First-principles data

Formula, Symmetry, System, Theory, Remark, Result
quartz-type germania, -, "ruthenium interstitial defect (Ru_i), atoms exchanged with reservoirs of the pure elements", HSE06 hybrid DFT, a lower state may be missing; a hybrid suits this metal reservoir poorly; not checked against measurements, energy of formation for net charge 0 with the electron chemical potential at the VBM 4.47 eV
B-Nb2O5, C2/c, "Ta on Nb's site, in the growth that favours it most, with chemical potentials relative to the elements of -2.84 eV for Ta and -2.13 eV for Nb", r2SCAN with HSE06 band edges, not checked against measurements, energy of formation for net charge 0 with the electron chemical potential at the VBM 0.01 eV; formation energy (EF = Eg/2) 0.01 eV
bixbyite indium(III) oxide, -, "arsenic substitutional on indium (AsIn), 8a site, 6-fold coordinated by O, average neighbour distance 2.18 Å, at the chemical potentials giving the lowest formation energy, μ_As = -0.46 eV and μ_In = -1.94 eV referenced to the elements", r2SCAN with HSE06 band edges, a lower state may be missing; not checked against measurements, energy of formation for net charge +2 with the electron chemical potential at the VBM -3.90 eV; formation energy (EF = Eg/2) -1.30 eV
low quartz (silicon dioxide), -, "iridium substitutional on silicon (IrSi), under the most favourable growth conditions for the dopant, Δμ_Ir = -0.66 eV and Δμ_Si = -6.86 eV relative to the elemental phases", r2SCAN with HSE06 band edges, not converged with the cell's size; not checked against measurements, energy of formation for net charge +1 with the electron chemical potential at the VBM 1.61 eV; energy of formation for net charge 0 with the electron chemical potential at the VBM 4.07 eV; energy of formation for net charge -1 with the electron chemical potential at the VBM 8.53 eV; formation energy (EF = Eg/2) 4.07 eV
2H-MoSe2, P63/mmc, "As on Se's site, in the growth that favours it most, with chemical potentials relative to the elements of -0.19 eV for As and -0.87 eV for Se", r2SCAN+rVV10 with HSE06 band edges + a hydrogenic model with r2SCAN's band mass, not checked against measurements, energy of formation for net charge 0 with the electron chemical potential at the VBM 1.03 eV
alpha-stannous oxide, P4/nmm, "phosphorus interstitial defect (P_i), dopant-favourable growth limit, μ_P − μ_P(elemental) = -1.46 eV", r2SCAN+rVV10 with HSE06 band edges, an unsure finite-size correction; a lower state may be missing; not checked against measurements, energy of formation for net charge -1 with the electron chemical potential at the VBM 3.94 eV; formation energy (EF = Eg/2) 3.81 eV
4H-silicon carbide, -, "lithium substitutional on carbon (LiC), 2a site, 4-fold coordinated by Si, average neighbour distance 1.89 Å, at the chemical potentials giving the lowest formation energy, μ_Li = -0.42 eV and μ_C = -0.59 eV referenced to the elements", r2SCAN with HSE06 band edges, not checked against measurements, energy of formation for net charge +2 with the electron chemical potential at the VBM 2.66 eV; energy of formation for net charge +1 with the electron chemical potential at the VBM 4.27 eV; energy of formation for net charge 0 with the electron chemical potential at the VBM 6.35 eV; energy of formation for net charge -1 with the electron chemical potential at the VBM 8.62 eV; energy of formation for net charge -2 with the electron chemical potential at the VBM 12.35 eV; formation energy (EF = Eg/2) 5.80 eV
zinc-blende CdS, F-43m, "B on S's site, in the growth that favours it most, with chemical potentials relative to the elements of -0.1 eV for B and -1.61 eV for S", r2SCAN with HSE06 band edges, not checked against measurements, energy of formation for net charge +3 with the electron chemical potential at the VBM -0.16 eV; energy of formation for net charge +2 with the electron chemical potential at the VBM 1.48 eV; energy of formation for net charge +1 with the electron chemical potential at the VBM 2.50 eV; energy of formation for net charge 0 with the electron chemical potential at the VBM 4.44 eV; energy of formation for net charge -1 with the electron chemical potential at the VBM 5.99 eV; energy of formation for net charge -2 with the electron chemical potential at the VBM 8.32 eV